Simulation summary

When the band of the O-H stretch of hydrogen-bonded OH bonded to Si (one mode per cell) at the reacting site before the step B-O-H* + Hf(NMe2)4 → B-O-Hf(NMe2)3* + HNMe2 (earlier: BCl3 binds at O-H and loses Cl as HCl, then H2O replaces the grafted group's Cl with OH, releasing HCl (twice)) on (101) surface of α-cristobalite SiO2 with 4.9 Q³ silanols/nm² (A_cell = 1.6 nm²) is calculated with r2SCAN+rVV10 (remark: not checked against measurements), the IR intensity per cell with the field normal to the surface is 50 km/mol.
When the band of the umbrella of CH3 bonded to O (mixed with the antisymmetric deformation of CH3 bonded to C; antisymmetric deformation of CH3 bonded to O; one mode per cell) at the reacting site after the step Si-H* + Hf(MeCp)2Me(OMe) → Si-Hf(MeCp)2(OMe)* + CH4 on H–Si(100)(2×1) with one Si–H bond per dimer atom (A_cell = 1.2 nm²) is calculated with DFT (PBEsol) (remark: not checked against measurements; the product may have lower forms), the IR intensity per cell with the field normal to the surface is 0.1 km/mol.
We ran r2SCAN+rVV10 on the band of the umbrella of CH3 bonded to O (one mode per cell) at the reacting site before the step OMe* → O* + CH3* (earlier: OMe is adsorbed alone) on Ru(0001) (clean) (A_cell = 1.0 nm²) (remark: not checked against measurements) and found that its IR intensity per cell with the field normal to the surface is 0.6 km/mol.
When the band of the rock of CH3 bonded to N (mixed with the antisymmetric deformation of CH3 bonded to N; the highest in wavenumber of 4 such; one mode per cell) at the reacting site after the step SiMe2(NMe2)2 → SiMe2(NMe2)* + NMe2* on adsorbate-free α-Al2O3(0001) (A_cell = 1.4 nm²) is calculated with rev-vdW-DF2 (remark: not checked against measurements; other bonds also changed, which the equation doesn't show; the product may have lower forms), the IR intensity per cell with the field normal to the surface is 24 km/mol.
When the band of the symmetric N-C stretch of CH3 bonded to N (mixed with the rock of CH3 bonded to N; the higher in wavenumber of 2 such; 2 modes per cell) at the reacting site after the step N-H* + Hf(NMe2)4 → N-Hf(NMe2)3* + HNMe2 on a-Si3N4 with NH2 and NH surface densities of 4.3 and 4.3 nm⁻² (A_cell = 1.2 nm²) is calculated with DFT (PBEsol) (remark: not checked against measurements; one small patch, and a learned potential made the glass; the product may have lower forms), the IR intensity per cell with the field normal to the surface is 46 km/mol.
We ran DFT (PBEsol) on the band of the O-H stretch of OH bonded to two Hf (4 modes per cell) on hydroxylated monoclinic HfO2(001), with 7.6 bridging OH per nm² (1.1 nm² cell) (remark: not checked against measurements) and found that its IR intensity per cell with the field normal to the surface is 42 km/mol.
We ran r2SCAN+rVV10 on the band of the antisymmetric C-H stretch of CH3 bonded to Si (4 modes per cell) at the reacting site before the step O-H* + O-SiMe2(NMe2)* → (O)2SiMe2* + HNMe2 (earlier: SiMe2(NMe2)2 binds at O-H and loses NMe2 as HNMe2) on amorphous InGaZnO4 surface carrying 6.9 × 10¹⁴ OH/cm² (A_cell = 1.2 nm²) (remark: not checked against measurements; one small patch, and a learned potential made the glass) and found that its IR intensity per cell with the field normal to the surface is 4.3 km/mol.
We ran r2SCAN+rVV10 on the band of the C-H stretch of CH3 bonded to three Mo (the highest in wavenumber of 3 such; one mode per cell) at the reacting site after the step InMe3 → InMe2* + Me* on Mo(110) (clean) (A_cell = 1.1 nm²) (remark: not checked against measurements; the product may have lower forms) and found that its IR intensity per cell with the field normal to the surface is 0.3 km/mol.
We ran DFT (PBEsol) on the band of the O-H stretch of weakly hydrogen-bonded OH bonded to Hf and two La (one mode per cell) at the reacting site after the step O-HfCl3* + H2O → O-HfCl2(OH)* + HCl (earlier: HfCl4 binds at O-H and loses Cl as HCl) on hydroxylated hexagonal La2O3(0001) surface with 10.0 OH/nm² (A_cell = 1.2 nm²) (remark: not checked against measurements; one of several forms of this termination; the product may have lower forms) and found that its IR intensity per cell with the field normal to the surface is 16 km/mol.
When the band of the antisymmetric Ru-C stretch of CH bonded to two C and Ru (mixed with the symmetric Ir-C stretch of CH bonded to two C and Ir; skeletal bend at CH bonded to two C and Ru; 2 modes per cell) at the reacting site after the step RuCp2 → Ru(C5H5)* + C5H5* on Ir(111) surface with a (2×2) overlayer of O in fcc hollows at 0.25 ML coverage (A_cell = 1.0 nm²) is calculated with DFT (PBEsol) (remark: not checked against measurements; the product may have lower forms), the IR intensity per cell with the field normal to the surface is 1.1 km/mol.